Calculated properties

With HSE03, we obtain for a neutral Al vacancy defect (site 1 of 2) in trigonal WAlN₂ (P3m1) (32-atom cell) an electronic density of states near the Fermi level (within about 0.4 eV) of 0.232 states/eV per atom.
Calculations on TiW3 (R-3m) with DFT-HSE06 (remark: doubtful: it includes the strain energy of another functional's geometry) yield an E_form of -0.02 eV/atom.
With DFT-r2SCAN, we obtain for the (110) surface plane of tetragonal Au₂AgZn (P4/mmm) (4.2 Å film) (remark: doubtful) a work function Φ of 4.56 eV.
With TPSSh, we obtain for trigonal BaRhBiO₆ (P312) a theoretical widest gap in the density of states around E_F of 1.129 eV and a maximum spin magnetic moment on a single atom of 1.055 Bohr magnetons.
With DFT-HSE06, we obtain for the (110) surface of Fe3Co2Ni3 (P4mm) (5.2 Å film) (remark: doubtful: it includes the strain energy of another functional's geometry) a surface energy σ of 1.67 J m⁻².
Calculations on Zr3TiVN5 (Imm2) with DFT-r2SCAN (remark: not the ground state) yield a unit-cell edge length a of 3.174 Å, a unit-cell parameter b of 4.467 Å, a c of 15.75 Å, a calculated density of 6.582 g cm⁻³, a mean nearest-neighbour distance of 2.214 Å and a minimum atomic pair distance r_min of 2.196 Å.
Calculations on a neutral N vacancy (site 3 of 5) in Ga2Al3N5 (R3m) (40-atom cell, from the pure elements) with optB88-vdW (remark: doubtful: it includes the strain energy of another functional's geometry) yield a formation energy of 3.83 eV.
With PET-MAD-S 1.6 (machine-learned potential), we obtain for the (110) surface plane of orthorhombic Pt₂PdB (Cmcm) (9.7 Å film) a surface energy σ of 1.84 J m⁻².
With DFT-HSE06, we obtain for the (110) surface plane of tetragonal Sc₅Pd₄Zn (P4/mmm) (9.2 Å film) (remark: doubtful: it includes the strain energy of another functional's geometry) a surface energy σ of 1.24 J m⁻².
Calculations on a film, in (100) orientation, of Sc₄FeCo₃ (about 9 Å thick ({110} on the underlying cubic axes), with Ni for the outermost Co) with DFT-PBEsol yield a mean nearest-neighbour distance of 2.575 Å, a separation of the outermost nuclei along the surface normal of 6.647 Å and a minimum distance d_min from a substitution site to any atom in the rest of the slab of 2.520 Å.
Calculations on an ultrathin sheet of hexagonal SnZnSeTe (P6₃mc) (1 layer) with sX-LDA yield a theoretical energy band gap of 1.67 eV.
With DFT-r2SCAN, we obtain for FePt3 (P63/mmc) a unit-cell edge length a of 5.524 Å, a c of 4.458 Å, a calculated density of 18.07 g cm⁻³, a mean nearest-neighbour distance of 2.733 Å and a minimum atomic pair distance r_min of 2.733 Å. In experiments on FePt3 (isoferroplatinum, Pm-3m), the density is 18.41 g/cm³ (calculated from X-ray cell).